formula & symmetry & case & method & remark & electron affinity χ [eV] \\
\hline
14H-lead iodide & P3m1 & 2D slab, 4 layers & r²SCAN+rVV10+SOC & - & 4.41 \\
BaCuSF (barium copper sulfur fluoride) & - & film, in (100) orientation,, about 8 Å thick, with H for the outermost F & HSE06 hybrid DFT & - & 1.59 \\
SbTeBr & P3m1 & 2D slab, 2 layers & HSE06+D3(BJ) & doubtful & 5.74 \\
Sn4TeS7 & - & neutral Sn vacancy (next to 6 S) in a sheet, 36-atom cell & AM05 & doubtful & 5.39 \\
SrCaCu2As2 & P-3m1 & (11-20) surface, 8.3 Å film & HSE06 hybrid DFT & - & 2.75 \\
ScAsTe & Pnma & (0 1 0)-oriented surface, 7.8 Å film & HISS & - & 4.17 \\
AuCoF6 & - & Rh substituting for Co in a sheet, 1 in 4 & HSE06 hybrid DFT & - & 6.94 \\
VOF (vanadium(III) oxyfluoride) & P41212 & (0 0 1)-oriented surface, 9.1 Å film & r²SCAN+D3(BJ)-ATM & - & 3.66 \\
GaAl3As3Sb & P3m1 & (11-20)-oriented surface, 8.2 Å film & HSE06 hybrid DFT & - & 3.67 \\
Mg2Cd3SeTe4 & R3m & (11-20) surface, 4.5 Å film & HSE06 hybrid DFT & - & 3.13 \\
RbK2H2F & I4/mmm & (1 1 0)-oriented surface, 11.2 Å film & revTPSS & - & 0.57 \\
Cd2ZnTe3 & Cc & (0 1 0)-oriented surface, 6.7 Å film & DFT (PBEsol) & - & 3.72 \\
Ti2FePtSb2 & I-42d & (1 1 0)-oriented surface, 6.4 Å film & DFT-LDA & - & 4.25 \\
In3GaAl2N6 & C2 & (1 0 0)-oriented surface, 5.0 Å film & HSEsol & - & 3.99 \\
ThNAt & P4/nmm & 2D slab, 2 layers & r²SCAN+D3(BJ) & - & 2.82 \\
GaAlP2 & P21/m & (001) surface, 6.4 Å film & DFT (PBEsol) & - & 3.34 \\
Sn3S5Se & - & sheet & DFT (PBEsol) & doubtful & 5.15 \\
Tl2MnSnTe4 & I-42m & (1 0 0)-oriented surface, 8.4 Å film & r2SCAN meta-GGA & not the ground state & 4.45 \\
ZnGaAsS & R3m & (11-20) surface, 17.6 Å film & SG4 & - & 3.81 \\
SiSSe & P21/c & sheet, 2 layers & DFT-LDA & - & 3.39 \\
CsVSe2 & C2/c & (0 0 1)-oriented surface, 5.3 Å film & DFT-LDA & - & 3.39 \\
Mg2CdS2Se & Cmc21 & (100) surface, 18.5 Å film & r²SCAN+D4 & - & 3.35 \\
M-type gadolinium tantalate & - & (0 1 0)-oriented surface, 16.5 Å film & HSE12 & - & 2.72 \\
GaAlAs2 & Imm2 & (100) surface, 9.3 Å film & r²SCAN+D3(BJ) & - & 4.77 \\
AlSiP3 & Pnma & (1 0 0)-oriented surface, 5.9 Å film & HSE06 hybrid DFT & doubtful: the cells may differ in a second way, such as a distortion that only some of them made, so their differences needn't come from the stated change & 3.85 \\
Rb2In2As2O & C2/m & (0 1 0)-oriented surface, 8.6 Å film & DFT (PBEsol) & - & 3.27 \\
Rb2LiCrI6 & - & film, in (10-10) orientation,, about 14 Å thick (on the ordered crystal's own axes), with Br for the outermost I & HSE06 hybrid DFT & - & 3.69 \\
CdZn4S2Se3 & Imm2 & (1 0 0)-oriented surface, 5.9 Å film & r²SCAN+D3(BJ)-ATM & - & 3.66 \\
Hf2SnSe6 & - & V substituting for Sn in a sheet, 1 in 4 & r²SCAN+rVV10 & - & 5.81 \\
K2PbSeTe & P21/m & (0 1 0)-oriented surface, 6.8 Å film & r2SCAN meta-GGA & - & 1.85 \\
CrPS3Te & C2/m & sheet, 2 layers & r2SCAN meta-GGA & - & 5.06 \\
CdSnHg2Se4 & Pmn21 & (0 1 0)-oriented surface, 15.0 Å film & HSE06 hybrid DFT & - & 3.50 \\